Simulation summary

Q: What does LDA+SOC give for HfTaC₂ (P4/mmm)?
A: The electronic density of states near the Fermi level (within about 0.2 eV) is 0.286 states/eV per atom and the average band velocity magnitude at EF is 7.497 10⁵ m/s.

Task: estimate the GGA-PBE result for ordered Hf₀.₄Zr₀.₆O₂ (R3̄m) (-1% uniaxial strain along [0001]).
Answer: average volume per atom 11 A^3/atom